DFT results

A sheet of chromium silicon telluride (CrSiTe3) (R-3) (layer number N = 1) was studied in r²SCAN (remark: doubtful: it includes the strain energy of another functional's geometry), where its ΔH_f equals -0.3 eV/atom.
A sheet of GeC (Imm2) (2 layers) was studied in rev-vdW-DF2, where its calculated band gap equals 0.0 eV.
Within PBE+D3(BJ), S4TaW (Pmma) is found to have a ΔH_f of -1.0 eV/atom.
Within PBE, ordered CdS0.2Te0.8 (Cm) (remark: doubtful: it relaxed to a cell whose proportions differ from the given one's by over 8%) is found to have a volume of 34 Å3/atom.